DFT results

* palmierite-type strontium orthovanadate, Zn_V center, 1 in 4: r2SCAN total spin magnetic moment of the cell 3 μ_B, max. atomic spin moment m_s 0.647 μ_B